First-principles data

B2GP-PLYP-D3(BJ)//ωB97X-D3(BJ) predicts that the gas-phase dissociative electron attachment e⁻ + GeHMe2Cl → GeMe2Cl⁻ + H (remark: not checked against measurements) has a thermochemical threshold energy at 0 K of 1.49 eV.
ωB97M-V//ωB97X-D3(BJ) predicts that the gas-phase dissociative ionization e⁻ + WEtCl5 → WEtCl4⁺ + Cl + 2 e⁻ (remark: not checked against measurements) has a thermochemical threshold energy at 0 K of 9.98 eV.
PBE0-D3(BJ)//ωB97X-D3(BJ) predicts that the gas-phase dissociative ionization e⁻ + In(NHMe)3 → In(NHMe)2⁺ + NHMe + 2 e⁻ (remark: not checked against measurements) has a thermochemical threshold energy at 0 K of 8.94 eV.
ωB97M-V//ωB97X-D3(BJ) predicts that the gas-phase DEA reaction e⁻ + LaH → La⁻ + H (remark: not checked against measurements; spin-contaminated; an atom's spin-orbit lowering may be too small) has a thermochemical threshold energy at 0 K of 2.48 eV.
ωB97M-V//ωB97X-D3(BJ) predicts that the ionizing collision of an electron with a free SiFClI molecule producing SiClI + F⁺ + 2e (remark: not checked against measurements) has a thermochemical threshold energy at 0 K of 21.98 eV.
r2SCAN-D4//ωB97X-D3(BJ) predicts that the gas-phase dissociative ionization e⁻ + WOF4(AsH3) → WF4(AsH3)⁺ + O + 2 e⁻ (remark: not checked against measurements) has a thermochemical threshold energy at 0 K of 15.00 eV.
r2SCAN-D4//ωB97X-D3(BJ) predicts that dissociative electron attachment to gas-phase SbFBr yielding F⁻ and SbBr (remark: not checked against measurements) has a thermochemical threshold energy at 0 K of 1.06 eV.
ωB97M-V//ωB97X-D3(BJ) predicts that dissociative attachment (e + AsCl → As + Cl⁻, gas phase) (remark: not checked against measurements) has a thermochemical threshold energy at 0 K of -0.41 eV.